| Formula | Symmetry | System | Method | Remark | Result |
|---|---|---|---|---|---|
| amorphous Nb3Al | - | melt-quenched, atoms at rest | r2SCAN + Kubo-Greenwood on PBEsol geometries | this method missed its lab check on glasses; not fully relaxed; a learned potential made the glass | residual dc resistivity 129 μΩ·cm |
| TiSi2 | Fddd | random substitution of silicon by fluorine, 6.2 defects per 100 lattice sites, i.e. 9% of the Si sublattice, static lattice, directionally averaged | LDA + Kubo-Greenwood on PBEsol geometries | many defects may have changed form on relaxing | ρ_res 141 μΩ·cm; ratio of residual resistivity ρ0 to defect content 23 μΩ cm per % of sites |
| amorphous Ti54Al36O10 | - | melt-quenched, atoms at rest | r2SCAN + Kubo-Greenwood on PBEsol geometries | this method missed its lab check on glasses; a learned potential made the glass | residual dc resistivity 214 μΩ·cm |
| amorphous Ti54Al36N10 | - | melt-quenched, atoms at rest | r2SCAN + Kubo-Greenwood on PBEsol geometries | this method missed its lab check on glasses; a learned potential made the glass | residual dc resistivity 214 μΩ·cm |
| W | Im-3m | random substitution of tungsten by copper, N_defects/N_sites = 6.0/100, static ions, directional average | PBEsol + Kubo-Greenwood | spin-orbit coupling, which is left out, would probably raise it | ρ_res 39.3 μΩ·cm; ratio of residual resistivity ρ0 to defect content 6.5 μΩ cm per % of sites |
| NiSi | Pnma | random substitution of silicon by gallium, 12.0 defects per 100 lattice sites, i.e. 24% of the Si sublattice, static lattice, directionally averaged | r2SCAN + Kubo-Greenwood on PBEsol geometries | the extrapolation to zero broadening is over 20% unsure; a cell changed shape, which a film might not allow | ρ_res 12.6 μΩ·cm; ratio of residual resistivity ρ0 to defect content 1.1 μΩ cm per % of sites |
| Ru48Mo12N40 (amorphous) | - | melt-quench model, fixed atomic positions | LDA + Kubo-Greenwood on PBEsol geometries | the same calculation in r2SCAN missed its lab check on glasses; some light atoms bonded to each other; not fully relaxed; a learned potential made the glass | residual dc resistivity 182 μΩ·cm |
| Al | Fm-3m | randomly placed Ir atoms on Al sites, 12.0 per 100 lattice sites, atoms at rest, averaged over directions | PBEsol + Kubo-Greenwood | - | ρ_res 55.8 μΩ·cm; ratio of residual resistivity ρ0 to defect content 4.6 μΩ cm per % of sites |